Simulation summary

Calculations on an unsaturated bond on a Si atom bonded to three other Si atoms, close to the interface of HfSiO4 on Si(001) (0.5 Å into the Si from interface 2, the lower (001) face of Si against HfSiO4, total charge 0, reaction: Si-H → H in one of that atom's back bonds) with RPBE + transition-state theory with a kT/h prefactor (remark: one path at one site in one model; the same calculation in HSE06 missed its lab check) yield a log10 kf (kf in s⁻¹, ZPE-corrected) at 125 °C of -5.7 and a log10 kf (kf in s⁻¹, ZPE-corrected) at 400 °C of 2.1.

With HSE06 + transition-state theory with a kT/h prefactor, we obtain for an N vacancy near the interface of Si3N4 on the polar faces of Al0.25Ga0.75N (5.3 Å into the amorphous Si3N4 from interface 2, the N face, (000-1), of Al0.25Ga0.75N against Si3N4, total charge +2, reaction: H in the N vacancy → the vacancy + H on a nearby anion) (remark: one path at one site in one model; a route with other bond changes is lower; not checked against measurements) a log10 kf (kf in s⁻¹, ZPE-corrected) at 125 °C of -8.5 and a log10 kf (kf in s⁻¹, ZPE-corrected) at 400 °C of 0.5.